With LAK, we obtain for V substituting for W (site 2 of 4) in W2S3Se (P3m1) (8.33% V) (remark: doubtful) a net spin magnetisation per cell of 0.164 μB and a maximum local spin moment of 0.103 μB.
With HSE, we obtain for a neutral Zn monovacancy (site 1 of 4) in Mg3Zn4S6Se (P1, triclinic) (calculated in a cell of 28 atoms) (remark: doubtful) a net spin magnetisation per cell of 1.999 μB.
Calculations on Si substituting for B in calcite-type FeBO3 (R-3c, rhombohedral) (25% Si-doped) with GGA-PBEsol (remark: not the ground state) yield a net spin magnetisation per cell of 19 μB and a maximum local spin moment of 3.773 μB.
Calculations on Mo substituting for Ta (site 3 of 3) in Ta3VO10 (Amm2, orthorhombic) (1 out of 9) with r²SCAN yield a net spin magnetisation per cell of 1 μB.
With r²SCAN, we obtain for a neutral Mg monovacancy (next to 1 S and 3 Se) in Mg2SSe (R3m, rhombohedral) (calculated in a cell of 32 atoms) a net spin magnetisation per cell of 2 μB and a maximum local spin moment of 0.384 μB.
Calculations on N substituting for O (next to 2 Hf) in HfZrO4 (P-4m2, tetragonal) (-1% equibiaxial strain parallel to (001), N doping level 25%) with LDA (VWN) (remark: doubtful: the moment doesn't fit the electron count, so bands are partly filled on this k-mesh) yield a net spin magnetisation per cell of 0.505 μB and a maximum local spin moment of 0.255 μB.
Calculations on a neutral In monovacancy (next to 1 P and 3 Sb) in In5P2AsSb2 (Cm, monoclinic) (calculated in a cell of 30 atoms) with r2SCAN+D3(BJ) (remark: doubtful: the moment doesn't fit the electron count, so bands are partly filled on this k-mesh) yield a net spin magnetisation per cell of 0.778 μB and a maximum local spin moment of 0.259 μB.
Calculations on N substituting for O in anatase-type SnO2 (1 out of 20) with r²SCAN yield a net spin magnetisation per cell of 1 μB and a maximum local spin moment of 0.731 μB.
With GGA-PBE, we obtain for Ge substituting for Ga in GaAlS3 (C2/m, monoclinic) (16.7% Ge-doped) a net spin magnetisation per cell of 0.927 μB and a maximum local spin moment of 0.131 μB.
Calculations on a neutral Ga antisite on the S site in Ga4TeSe2S (P3m1, trigonal) (calculated in a cell of 32 atoms) with PBE+D3(BJ) (remark: doubtful) yield a net spin magnetisation per cell of 0.982 μB and a maximum local spin moment of 0.122 μB.
With DFT-LDA, we obtain for a neutral B monovacancy in BN (Fmm2, orthorhombic) (calculated in a cell of 24 atoms) (remark: doubtful: the moment doesn't fit the electron count, so bands are partly filled on this k-mesh) a net spin magnetisation per cell of 2.557 μB and a maximum local spin moment of 0.682 μB.
Calculations on Zn substituting for Al in InScAlN3 (P3m1, trigonal) (1 out of 4) with GGA-PBEsol (remark: doubtful) yield a net spin magnetisation per cell of 0.012 μB and a maximum local spin moment of 0.002 μB.
Calculations on Pb substituting for Ga (site 3 of 3) in Ga3AlAs2P2 (P1) (1 in 12) with r²SCAN yield a net spin magnetisation per cell of 1 μB and a maximum local spin moment of 0.114 μB.
Calculations on As substituting for S (next to 3 Ti) in SnTiS4 (P-3m1, trigonal) (6.25% As-doped) with DFT-LDA (remark: doubtful) yield a net spin magnetisation per cell of 0.000 μB and a maximum local spin moment of 0.000 μB.
With GGA-PBEsol, we obtain for Zn substituting for B in tetragonal LiBO2 (12.5% Zn-doped) a net spin magnetisation per cell of 1 μB and a maximum local spin moment of 0.129 μB.
With GGA-PBE, we obtain for a neutral Al monovacancy (site 2 of 3) in GaAlAs2 (P1, triclinic) (calculated in a cell of 24 atoms) (remark: doubtful) a net spin magnetisation per cell of 0.004 μB and a maximum local spin moment of 0.001 μB.
With GGA-PBEsol, we obtain for a neutral Ga monovacancy in GaAlP2 (P-4m2, tetragonal) (calculated in a cell of 32 atoms) (remark: doubtful: the moment doesn't fit the electron count, so bands are partly filled on this k-mesh) a net spin magnetisation per cell of 1.889 μB and a maximum local spin moment of 0.161 μB.
With rSCAN, we obtain for a neutral Al monovacancy (site 3 of 3) in GaAl3O6 (Cm, monoclinic) (calculated in a cell of 30 atoms) a net spin magnetisation per cell of 3 μB and a maximum local spin moment of 0.582 μB.
With RPBE, we obtain for a neutral Na monovacancy in NaHF2 (I4/mcm, tetragonal) (calculated in a cell of 32 atoms) a net spin magnetisation per cell of 1 μB and a maximum local spin moment of 0.087 μB.
With r2SCAN+D3(BJ), we obtain for As substituting for O (site 3 of 5) in SiO2 (C2) (1 in 16) a net spin magnetisation per cell of 1 μB and a maximum local spin moment of 0.410 μB.
Calculations on Cu substituting for Co in B20 CoGe (P213, cubic) (12.5% Cu-doped) with GGA-PBE (remark: doubtful) yield a net spin magnetisation per cell of 0.149 μB and a maximum local spin moment of 0.025 μB.
With PBE+rVV10L, we obtain for a neutral Mo vacancy (next to 3 S and 3 Se) in Mo2SSe3 (P3m1) (24-atom cell) (remark: doubtful) a net spin magnetisation per cell of 0.307 μB and a maximum local spin moment of 0.061 μB.
Calculations on a neutral C vacancy in 2H-SiC (P63mc) (48-atom cell) with GGA-PBEsol (remark: doubtful) yield a net spin magnetisation per cell of 2 μB.
Calculations on Pb substituting for Al (3-fold site) in Al5GaN4P2 (P31m, trigonal) (6.67% Pb-doped) with GGA-PBE (remark: doubtful: the moment doesn't fit the electron count, so bands are partly filled on this k-mesh) yield a net spin magnetisation per cell of 0.785 μB and a maximum local spin moment of 0.102 μB.
Calculations on a neutral Ge monovacancy in SnGeO4 (Pmn21, orthorhombic) (calculated in a cell of 24 atoms) with mBJ yield a net spin magnetisation per cell of 4 μB and a maximum local spin moment of 0.763 μB.
With revPBE, we obtain for a neutral Al vacancy in Ga3AlP3As (R3m) (32-atom cell) (remark: doubtful: the moment doesn't fit the electron count, so bands are partly filled on this k-mesh) a net spin magnetisation per cell of 1.312 μB and a maximum local spin moment of 0.143 μB.
With GGA-PBE, we obtain for a neutral As monovacancy (site 1 of 3) in Ga3Al2As5 (Cm, monoclinic) (calculated in a cell of 30 atoms) (remark: doubtful: the moment doesn't fit the electron count, so bands are partly filled on this k-mesh) a net spin magnetisation per cell of 0.556 μB and a maximum local spin moment of 0.053 μB.
Calculations on Ni substituting for As in Ca4BiAs (I4mm, tetragonal) (1 out of 5) with GGA-PBEsol (remark: doubtful) yield a net spin magnetisation per cell of 0.107 μB and a maximum local spin moment of 0.010 μB.
Calculations on a neutral Al vacancy (site 3 of 3) in GaAlN2 (Cm) (24-atom cell) with DFT-LDA (remark: doubtful: the moment doesn't fit the electron count, so bands are partly filled on this k-mesh) yield a net spin magnetisation per cell of 1.189 μB and a maximum local spin moment of 0.209 μB.
Calculations on Mg substituting for Mn in ilmenite-type MnNiO3 (R-3) (25% Mg) with PBEsol+U (remark: not the ground state) yield a net spin magnetisation per cell of 15 μB and a maximum local spin moment of 3.205 μB.
With r2SCAN+rVV10, we obtain for C substituting for N (site 2 of 6) in Sc2YInAl2N6 (P1, triclinic) (5.56% C-doped) a net spin magnetisation per cell of 1 μB and a maximum local spin moment of 0.405 μB.
Calculations on a neutral Ge monovacancy (site 1 of 2) in SnGe3O8 (Cmmm, orthorhombic) (calculated in a cell of 24 atoms) with GGA-PBE yield a net spin magnetisation per cell of 3.969 μB and a maximum local spin moment of 0.479 μB.